DFT results

At the rVV10 level, monoclinic ordered Zr0.5Ti0.5Zn5 (space group C2/m) (remark: doubtful: it includes the strain energy of another functional's geometry) shows an excess enthalpy over a mechanical mixture of Cmmm ZrZn5 and Cmmm TiZn5 of 6.014 meV per atom.